Calculated properties

orthorhombic BaMgSi in Pnma, no. 62, mobile electrons
functional: HSE06 with spin–orbit coupling
Seebeck coefficient at 300 K (doping 1e+18 per cm³): -470 μV/K
Seebeck coefficient at 300 K (doping 1e+19 per cm³): -272 μV/K
Seebeck coefficient at 300 K (doping 1e+20 per cm³): -96 μV/K
Seebeck coefficient at 300 K (doping 1e+21 per cm³): -34 μV/K